First-principles data

Compound & Symmetry & Method & Result \\
\hline
Co(H2PO4)2·2H2O & P21/c & r2SCAN+U+rVV10 & density of states effective mass for electrons 32 m_0; effective density of states in the conduction band at 300 K 4.6e+21 cm⁻³; energy separation to the next conduction band of the same spin 0.93 eV; effective mass (holes) 20 m_0; effective mass of holes within the layers 18 m_0; m*$_{DOS}$,h 14 m_0 \\
calcium manganese aluminum oxide Ca$_4$Mn$_3$AlO$_{10}$ & Pm & r2SCAN+U & density of states effective mass for electrons 0.39 m_0; effective density of states in the conduction band at 300 K 6.1e+18 cm⁻³; energy separation to the next conduction band of the same spin 0.46 eV; energy distance to the bottom of the conduction band of opposite spin 0.22 eV; effective mass (holes) 2.0 m_0; m*$_{DOS}$,h 1.8 m_0 \\
lithium manganese bromide Li$_2$MnBr$_6$ & R-3 & r2SCAN+U+rVV10 & density of states effective mass for electrons 3.7 m_0; effective density of states in the conduction band at 300 K 1.8e+20 cm⁻³; energy separation to the next conduction band of the same spin 0.09 eV; energy distance to the bottom of the conduction band of opposite spin 2.27 eV; effective mass (holes) 1.3 m_0; m*$_{DOS}$,h 1.2 m_0 \\
Bi$_2$InO$_4$Br & P4/mmm & r²SCAN & density of states effective mass for electrons 0.28 m_0; effective density of states in the conduction band at 300 K 3.7e+18 cm⁻³; ΔE to next CB 1.53 eV; effective mass (holes) 0.95 m_0; m*$_{DOS}$,h 1.8 m_0; effective DOS N$_v$ (T = 300 K) 5.9e+19 cm⁻³ \\
barium cobalt fluoride Ba$_2$Co$_2$F$_{11}$ & P3$_2$ & r2SCAN+U & density of states effective mass for electrons 22 m_0; effective density of states in the conduction band at 300 K 2.5e+21 cm⁻³; energy separation to the next conduction band of the same spin 0.00 eV; energy distance to the bottom of the conduction band of opposite spin 0.38 eV; m*$_{DOS}$,h 16 m_0; effective DOS N$_v$ (T = 300 K) 1.6e+21 cm⁻³ \\
C$_{15}$H$_{15}$Br$_2$Cu$_2$N$_3$O$_3$ & P-1 & r2SCAN+rVV10 & density of states effective mass for electrons 9.2 m_0; effective density of states in the conduction band at 300 K 7e+20 cm⁻³; ΔE to next CB 0.00 eV; m*$_{DOS}$,h 16 m_0; effective DOS N$_v$ (T = 300 K) 1.6e+21 cm⁻³; VB1–VB2 splitting 0.03 eV \\
cesium cadmium chloride Cs$_4$CdCl$_6$ & R-3c & r2SCAN+rVV10 & density of states effective mass for electrons 0.51 m_0; effective density of states in the conduction band at 300 K 9.1e+18 cm⁻³; ΔE to next CB 0.72 eV; effective mass (holes) 12 m_0; m*$_{DOS}$,h 22 m_0; effective DOS N$_v$ (T = 300 K) 2.5e+21 cm⁻³ \\
C$_{12}$H$_{23}$N$_2$P & Cmc2$_1$ & r2SCAN+rVV10 & density of states effective mass for electrons 3.7 m_0; effective density of states in the conduction band at 300 K 1.8e+20 cm⁻³; ΔE to next CB 0.16 eV; effective mass (holes) 35 m_0; m*$_{DOS}$,h 14 m_0; effective DOS N$_v$ (T = 300 K) 1.3e+21 cm⁻³ \\
NaCuNpSe3 & Cmcm & r²SCAN & density of states effective mass for electrons 9.9 m_0; effective density of states in the conduction band at 300 K 7.8e+20 cm⁻³; energy separation to the next conduction band of the same spin 0.00 eV; effective mass (holes) 1.6 m_0; m*$_{DOS}$,h 4.5 m_0; effective DOS N$_v$ (T = 300 K) 2.4e+20 cm⁻³ \\
C$_{14}$H$_{10}$N$_2$O$_4$S & P-1 & r2SCAN+rVV10 & density of states effective mass for electrons 15 m_0; effective density of states in the conduction band at 300 K 1.5e+21 cm⁻³; ΔE to next CB 0.04 eV; effective mass (holes) 5.8 m_0; m*$_{DOS}$,h 6.8 m_0; effective DOS N$_v$ (T = 300 K) 4.4e+20 cm⁻³ \\
(C$_6$H$_{18}$N$_2$)Cl$_2$ & P-1 & r2SCAN+rVV10 & density of states effective mass for electrons 1.3 m_0; effective density of states in the conduction band at 300 K 3.9e+19 cm⁻³; ΔE to next CB 0.89 eV; effective mass (holes) 9.1 m_0; m*$_{DOS}$,h 18 m_0; effective DOS N$_v$ (T = 300 K) 1.9e+21 cm⁻³ \\
Ga$_2$Se$_2$S & Cc & r²SCAN & density of states effective mass for electrons 0.22 m_0; effective density of states in the conduction band at 300 K 2.6e+18 cm⁻³; ΔE to next CB 0.49 eV; effective mass (holes) 1.0 m_0; m*$_{DOS}$,h 2.2 m_0; effective DOS N$_v$ (T = 300 K) 7.9e+19 cm⁻³ \\
PbGa$_2$Sb$_2$O$_7$ & R32 & r²SCAN & density of states effective mass for electrons 3.6 m_0; effective density of states in the conduction band at 300 K 1.7e+20 cm⁻³; ΔE to next CB 0.88 eV; effective mass (holes) 0.94 m_0; m*$_{DOS}$,h 0.94 m_0; effective DOS N$_v$ (T = 300 K) 2.3e+19 cm⁻³ \\
(NH4)2Cu2P6O18·8H2O & P-1 & r2SCAN+rVV10 & density of states effective mass for electrons 11 m_0; effective density of states in the conduction band at 300 K 8.9e+20 cm⁻³; energy separation to the next conduction band of the same spin 0.24 eV; energy distance to the bottom of the conduction band of opposite spin 2.96 eV; m*$_{DOS}$,h 12 m_0; effective DOS N$_v$ (T = 300 K) 1.1e+21 cm⁻³ \\
rubidium barium thorium oxide Rb$_2$BaThO$_4$ & P2/m & r²SCAN & density of states effective mass for electrons 0.59 m_0; effective density of states in the conduction band at 300 K 1.1e+19 cm⁻³; ΔE to next CB 0.34 eV; effective mass (holes) 1.8 m_0; m*$_{DOS}$,h 2.9 m_0; effective DOS N$_v$ (T = 300 K) 1.2e+20 cm⁻³ \\
radium copper plutonium sulfide Ra$_2$Cu$_2$PuS$_5$ & C2/m & r2SCAN+rVV10 & density of states effective mass for electrons 8.5 m_0; effective density of states in the conduction band at 300 K 6.3e+20 cm⁻³; energy separation to the next conduction band of the same spin 0.00 eV; energy distance to the bottom of the conduction band of opposite spin 1.17 eV; effective mass (holes) 1.4 m_0; m*$_{DOS}$,h 1.4 m_0 \\
silver zinc gallium telluride AgZn$_2$GaTe$_4$ & I-42m & r2SCAN+rVV10 & density of states effective mass for electrons 0.10 m_0; effective density of states in the conduction band at 300 K 8.5e+17 cm⁻³; ΔE to next CB 1.01 eV; effective mass (holes) 0.52 m_0; m*$_{DOS}$,h 0.93 m_0; effective DOS N$_v$ (T = 300 K) 2.2e+19 cm⁻³ \\
rubidium potassium cadmium fluoride RbKCdF$_4$ & I4mm & r²SCAN & density of states effective mass for electrons 0.54 m_0; effective density of states in the conduction band at 300 K 9.9e+18 cm⁻³; ΔE to next CB 3.00 eV; effective mass (holes) 1.4 m_0; m*$_{DOS}$,h 3.2 m_0; effective DOS N$_v$ (T = 300 K) 1.5e+20 cm⁻³ \\
Cs2CeAg2Se4 & C2/m & r2SCAN+rVV10 & density of states effective mass for electrons 26 m_0; effective density of states in the conduction band at 300 K 3.3e+21 cm⁻³; ΔE to next CB 0.01 eV; effective mass (holes) 1.4 m_0; m*$_{DOS}$,h 3.9 m_0; effective DOS N$_v$ (T = 300 K) 1.9e+20 cm⁻³ \\
rubidium protactinium uranium selenide Rb$_2$PaUSe$_6$ & Fm-3m & r2SCAN+rVV10 & density of states effective mass for electrons 2.8 m_0; effective density of states in the conduction band at 300 K 1.2e+20 cm⁻³; energy separation to the next conduction band of the same spin 0.02 eV; effective mass (holes) 0.48 m_0; m*$_{DOS}$,h 2.5 m_0; effective DOS N$_v$ (T = 300 K) 1e+20 cm⁻³ \\
thallium lead chloride Tl$_3$PbCl$_5$ & P4$_1$ & r2SCAN+rVV10 & density of states effective mass for electrons 1.0 m_0; effective density of states in the conduction band at 300 K 2.7e+19 cm⁻³; ΔE to next CB 0.10 eV; effective mass (holes) 2.5 m_0; m*$_{DOS}$,h 4.6 m_0; effective DOS N$_v$ (T = 300 K) 2.5e+20 cm⁻³ \\
bismuth magnesium oxide Bi$_2$Mg$_4$O$_9$ & P-3c1 & r²SCAN & density of states effective mass for electrons 0.33 m_0; effective density of states in the conduction band at 300 K 4.8e+18 cm⁻³; ΔE to next CB 0.67 eV; effective mass (holes) 4.6 m_0; m*$_{DOS}$,h 10 m_0; effective DOS N$_v$ (T = 300 K) 8.1e+20 cm⁻³ \\
AcRuO$_4$Br & C2/m & r²SCAN & density of states effective mass for electrons 12 m_0; effective density of states in the conduction band at 300 K 1.1e+21 cm⁻³; energy separation to the next conduction band of the same spin 0.00 eV; effective mass (holes) 7.2 m_0; m*$_{DOS}$,h 6.0 m_0; effective DOS N$_v$ (T = 300 K) 3.7e+20 cm⁻³ \\
Ag$_2$MnGeTe$_4$ & I-42m & r2SCAN+rVV10 & density of states effective mass for electrons 0.15 m_0; effective density of states in the conduction band at 300 K 1.4e+18 cm⁻³; energy separation to the next conduction band of the same spin 0.90 eV; effective mass (holes) 0.79 m_0; m*$_{DOS}$,h 1.7 m_0; effective DOS N$_v$ (T = 300 K) 5.5e+19 cm⁻³ \\
rubidium silver lanthanum bromide RbAgLa$_2$Br$_8$ & P2/m & r2SCAN+rVV10 & density of states effective mass for electrons 13 m_0; effective density of states in the conduction band at 300 K 1.1e+21 cm⁻³; ΔE to next CB 0.08 eV; effective mass (holes) 2.1 m_0; m*$_{DOS}$,h 5.1 m_0; effective DOS N$_v$ (T = 300 K) 2.9e+20 cm⁻³ \\
lead zirconium titanium oxide Pb$_2$ZrTiO$_6$ & P4mm & r²SCAN & density of states effective mass for electrons 2.2 m_0; effective density of states in the conduction band at 300 K 8e+19 cm⁻³; ΔE to next CB 0.70 eV; effective mass (holes) 0.60 m_0; m*$_{DOS}$,h 1.0 m_0; effective DOS N$_v$ (T = 300 K) 2.7e+19 cm⁻³ \\
Ca$_2$TiSnSi$_2$O$_{10}$ & P-1 & r²SCAN & density of states effective mass for electrons 12 m_0; effective density of states in the conduction band at 300 K 1e+21 cm⁻³; ΔE to next CB 0.29 eV; effective mass (holes) 4.7 m_0; m*$_{DOS}$,h 7.3 m_0; effective DOS N$_v$ (T = 300 K) 5e+20 cm⁻³ \\
cesium rubidium lead chloride Cs$_2$RbPb$_2$Cl$_7$ & I4/mmm & r2SCAN+rVV10 & density of states effective mass for electrons 0.96 m_0; effective density of states in the conduction band at 300 K 2.3e+19 cm⁻³; ΔE to next CB 0.00 eV; effective mass (holes) 0.41 m_0; m*$_{DOS}$,h 0.86 m_0; effective DOS N$_v$ (T = 300 K) 2e+19 cm⁻³ \\
manganese iron fluoride MnFeF$_4$ & P2$_1$/c & r2SCAN+U & density of states effective mass for electrons 0.53 m_0; effective density of states in the conduction band at 300 K 9.6e+18 cm⁻³; energy separation to the next conduction band of the same spin 0.63 eV; effective mass (holes) 22 m_0; m*$_{DOS}$,h 19 m_0; effective DOS N$_v$ (T = 300 K) 2.1e+21 cm⁻³ \\
lithium lanthanum zinc hydride LiLaZn$_2$H$_8$ & P-3 & r²SCAN & density of states effective mass for electrons 2.8 m_0; effective density of states in the conduction band at 300 K 1.2e+20 cm⁻³; ΔE to next CB 0.00 eV; effective mass (holes) 0.88 m_0; m*$_{DOS}$,h 3.3 m_0; effective DOS N$_v$ (T = 300 K) 1.5e+20 cm⁻³ \\
C8H8N4O2 & P-1 & r2SCAN+rVV10 & density of states effective mass for electrons 7.2 m_0; effective density of states in the conduction band at 300 K 4.8e+20 cm⁻³; ΔE to next CB 0.36 eV; effective mass (holes) 3.7 m_0; m*$_{DOS}$,h 5.4 m_0; effective DOS N$_v$ (T = 300 K) 3.1e+20 cm⁻³ \\
lithium tin vanadium chloride LiSnVCl$_6$ & P-31c & r2SCAN+U & density of states effective mass for electrons 10 m_0; effective density of states in the conduction band at 300 K 8.1e+20 cm⁻³; energy separation to the next conduction band of the same spin 1.08 eV; effective mass (holes) 1.0 m_0; m*$_{DOS}$,h 1.4 m_0; effective DOS N$_v$ (T = 300 K) 4.1e+19 cm⁻³ \\